Computed values

rhombohedral SnPb2Mg2S5 (R3m), (11-20) surface, 5.9-Å-thick slab / vdW-DF2 / calculated smallest direct gap 0.855 eV
Al3B5N5P3 (Cm), sheet, 1 layer / rVV10 / calculated smallest direct gap 2.169 eV